Compound, Symmetry, System, Method, Remark, "E_rel (reference: P1 ordering, 50% unlike pairs) [meV/atom]"
Ni2BrCl3, P-1, ordered P-1 structure with 43% unlike-atom pairs, MS1, doubtful: it includes the strain energy of another functional's geometry, -0.511
FrCs3H4O4, P1, ordered P1 structure with 45% unlike-atom pairs, HSE06, -, -0.238
ZnIn3AsSe4, P1, ordered P1 structure with 44% unlike-atom pairs, HSE06, -, 4.871